DFT results

r2SCAN+rVV10//rev-vdW-DF2 run on the reaction Sc(CH3CH(CH2)CH3)I2* → ScI2* + CH3CH(CH2)CH3* on Al/Sc-terminated Al3Sc(111) (remark: this method puts whole depositions too far uphill) finished: reaction energy (each species adsorbed separately) = 0.24 eV
rev-vdW-DF2 run on dissociation of adsorbed MoO₂ into adsorbed MoO and O on O-precovered Mo(110) (10.7 O atoms per nm²), slab area 1.12 × 10⁻¹⁴ cm² per cell (remark: this method puts whole depositions too far uphill; the layer rearranges into a higher form than its reference, and a lower one may exist; an adsorbed state may be short-lived; the layer has a lower arrangement that the search missed) finished: reaction energy (each species adsorbed separately) = -0.67 eV
optB88-vdW//rev-vdW-DF2 run on reaction cyclo[C(CHC)CHCHCHCH]* → CHCHCHC(CH)CHC* on Rh(111) precovered with 3.0 I per nm², slab area 1.01 × 10⁻¹⁴ cm² per cell (remark: not checked against measurements) finished: reaction energy (each species adsorbed separately) = 0.95 eV
RPBE//rev-vdW-DF2 run on the reaction Ti(CH3CH(CH2)CH3)I3* → TiI3* + CH3CH(CH2)CH3* on Al-terminated γ-TiAl(110) (remark: this method puts whole depositions too far uphill) finished: reaction energy (each species adsorbed separately) = -0.33 eV
r2SCAN+rVV10 run on bare Cu(111), reaction MoCl5 → MoCl4* + Cl* at a full inhibitor layer of 3-hexyne (bound by hexyne → C6H9* + ½ H2; 2.7 per nm²), 1.48 nm² cell (remark: not checked against measurements; the inhibitors move aside, over an unknown barrier) finished: reaction energy (from the separated reactants to the adsorbed products) = -2.23 eV
optB88-vdW//rev-vdW-DF2 run on reaction iPr-amd* → CH3CH(CH3)NCCH3* + CH3CH(CH3)N* on Ni/Si-terminated NiSi(111), iPr-amd: N,N'-diisopropylacetamidinate (remark: not checked against measurements) finished: reaction energy (each species adsorbed separately) = -0.70 eV
ωB97M-V//r2SCAN+rVV10 run on m-HfO₂(1̄11) surface with mixed hydroxylation, 2.3 bridging and 2.3 terminal OH per nm², reaction O-H* + ZrCl4 → O-ZrCl3* + HCl (first ligand exchange), slab model with a 1.31 nm² lateral cell (remark: not checked against measurements) finished: reaction energy (from the separated reactants to the separated products) = -1.97 eV, reaction energy (from the separated reactants to the adsorbed products, before desorption) = -2.62 eV, desorption energy of the gaseous product = 0.65 eV
r2SCAN on r2SCAN+rVV10 geometries run on amorphous Na2Si2O5, reaction Na-O + H2O → Na-OH + H-O of one molecule with one Na-O bond, at one 2.48 Å bond picked for a low transition state, with the attacked Na bonded to 4 O, and the leaving O to 1 Si and 3 Na at angles of 96°, 120° and 121° to the bond (remark: the same calculation in r2SCAN+rVV10 missed its lab check on reaction energies; a learned potential made the glass; other bonds change too; the search is unsure in glasses with a metal; includes a lasting rearrangement of the glass) finished: reaction energy (from the free gas and the empty glass, negative if favourable) = -0.64 eV
rev-vdW-DF2//r2SCAN+rVV10 run on hydroxylated hexagonal La₂O₃(0001) (10.0 OH/nm²), reaction O-H* + SiMe3(NMe2) → O-SiMe3* + HNMe2 (SiMe3(NMe2) = (dimethylamino)trimethylsilane), 1.20 nm² of surface per supercell (remark: not checked against measurements; the slab has a lower form; the surface has many forms, and lower ones may exist) finished: reaction energy (from the separated reactants to the adsorbed products) = -1.61 eV, reaction energy (from the separated reactants to the separated products) = -0.99 eV, desorption energy of the gaseous product = 0.62 eV
rev-vdW-DF2//r2SCAN+rVV10 run on clean Ge(001)-2×1, with its top layer of P, reaction 2 P (top layer) → P2(g) + a dimer vacancy (desorption of a group V dimer) at the two atoms of one dimer (bare P and bare P), 2.56 nm² cell (remark: not checked against measurements; for the first to leave a perfect terrace) finished: reaction energy (to the separated products) = 4.43 eV
rev-vdW-DF2 run on SiH₃I(a) → SiH₃(a) + I(a) on the Si-terminated (101̄2) face of TaSi₂ (remark: not checked against measurements; the surface itself rearranges) finished: reaction energy (each species adsorbed separately) = -1.47 eV
RPBE//rev-vdW-DF2 run on HCHO* dissociation to HCO* + H* on the HfN(100) surface exposing both Hf and N (remark: not checked against measurements; the program warned about an electronic state) finished: reaction energy (each species adsorbed separately) = 0.57 eV